First-principles data

Fe$_4$Co (P$\bar{3}$m1), (10$\bar{1}$0) surface plane, 6.3 Å thick film by DFT (PBEsol) (remark: doubtful) -> mean nearest-neighbour distance 2.356 Å, separation of the film's two opposite outermost atomic planes 4.894 Å, shortest interatomic distance 2.325 Å